Computed values

Crystal  Symmetry  System  Method  Remark  Result
In3Au5O4  C2/m, monoclinic  -  LAK  doubtful: the average over energy may be far from the value at the Fermi level itself, and can even change the other way  density of states within about 0.4 eV of the Fermi level 0.128 states/eV per atom
ordered Sn2.25Si0.75O4  C222, orthorhombic  (001) plane strained biaxially by +3%  r²SCAN  -  longest distance from Si to its first shell of neighbours 1.876 Å; strain normal to the (001) plane -0.950 %
Ag2In  Amm2, orthorhombic  -  GGA-PBEsol  -  density of states within about 0.2 eV of the Fermi level 0.301 states/eV per atom
B2 YZn  Pm-3m, cubic  -  GGA-PBEsol  without LO-TO splitting  highest zone-center phonon 149 cm-1